Calculated properties

At the r2SCAN+D3(BJ) level, a neutral phosphorus vacancy (site 3 of 6) in GaIn5P6 (#8) (36-atom supercell) shows a calculated widest gap near the Fermi level of 0.843 eV and a calculated gap between filled and empty levels of 0.000 eV.
According to r²SCAN, a neutral manganese vacancy (site 1 of 2) in F2MgMn2O8P2 (#2) (30-atom supercell) has a mean outward shift of the defect site's first shell of neighbours of 0.208 Å and a largest shift of a host atom of 0.403 Å.
At the r²SCAN level, the (100) face of Fe2Ir5Ni2 (#12) (10.5 Å thick film) (remark: not the ground state) shows a surface energy of 3.2 J/m2.
According to r²SCAN, silver at the tantalum position in perovskite KO3Ta (with 25% silver) (remark: doubtful: the moment doesn't fit the electron count, so bands are partly filled on this k-mesh) has a net spin moment of the cell of 1.062 μB and a largest spin moment on one atom of 0.166 μB.
According to HSEsol, Al (P31m) (remark: doubtful) has a density of states within about 0.4 eV of the Fermi level of 0.405 states/eV per atom.
At the HSE12s level, a neutral carbon interstitial defect in BGe3Ta5 (#193) (36-atom supercell) shows a density of states within about 0.4 eV of the Fermi level of 0.336 states/eV per atom.
According to HSE, phosphorus at the nitrogen position (site 2 of 2) in CdN2Si (#33) (1 in every 16 substituted) has a calculated widest gap near the Fermi level of 2.122 eV and a calculated gap between filled and empty levels of 2.122 eV.
According to PET-OMat-S (machine-learned potential), palladium at the nickel position in La4NiPt3 (#25) (1 in every 4 substituted) has a substitution energy of -1.1 eV.